Simulation summary

## alpha-Ti (P6$_{3}$/mmc, hexagonal)
HSE12 results
density of states N(E) averaged over approximately E$_{F}$ ± 0.4 eV: 0.544 states/eV per atom

## PtWTi$_{2}$ (Fm$\bar{3}$m, cubic)
r2SCAN+rVV10 results
remark: doubtful
density of states N(E) averaged over approximately E$_{F}$ ± 0.2 eV: 0.235 states/eV per atom